First-principles data

crystal	space group	case	functional	remark	magnetic moment [μB per atom]
cobaltous chromate(110)	Cmcm, orthorhombic	13.4 Å thick	r2SCAN meta-GGA	doubtful: the cell isn't fully relaxed	0.6